crystal; symmetry; theory; remark; highest phonon wavenumber at q = 0 (without LO–TO splitting) [cm-1]
ordered InP₀.₈As₀.₂; I4̄, No. 82; PBEsol; without LO-TO splitting; 333
Ca6SnBiN2; Fm-3m; PET-OMat-S (machine-learned potential); without LO-TO splitting; 373
Mg₂ZnSSe₂; I4̄m2, No. 119; MACE-MPA-0 (machine-learned potential); without LO-TO splitting; 316
CuFeZr₂O₆; R3, No. 146; MACE-MPA-0 (machine-learned potential); without LO-TO splitting; 599